Within HISS, HfCoGe [Pnma] is found to have a density of states within about 0.4 eV of the Fermi energy of 0.460 states/eV per atom.